HISS gives RbBrF$_2$ (space group #194) (under biaxial strain of +1% in the (0001) plane) an atomic volume of 27.7 A^3/atom.

r2SCAN gives PdCo$_2$Ni (space group #99) an atomic volume of 11.8 A^3/atom.

PET-OMat-S (machine-learned potential) predicts that Cd2Ge2AsP3 (space group C2) (+2% uniaxial strain along [100]) has an atomic volume of 24.1 A^3/atom.

PET-OMAD-S (machine-learned potential) gives Ca2LaSe3 (space group C2/m) an atomic volume of 26.0 A^3/atom.

HSE06 predicts that ZnHg$_3$STe$_3$ (space group #160) has an atomic volume of 31.1 A^3/atom.

PBEsol gives CuLiNaPS$_4$ (space group #82) (under biaxial strain of -0.8% in the (001) plane) an atomic volume of 19.1 A^3/atom.

r2SCAN predicts that ZnRhIr$_2$ (space group #119) has an atomic volume of 13.8 A^3/atom.

LDA predicts that GaPt$_2$TiSr (space group #119) (under biaxial strain of -1.5% in the (001) plane) has an atomic volume of 18.9 A^3/atom.